First-principles data

## Au2Cu2Sn3Bi (P3m1, No. 156), (11-20) face, film 6.4 angstroms in thickness
DFT-PBEsol results
WF: 4.37 eV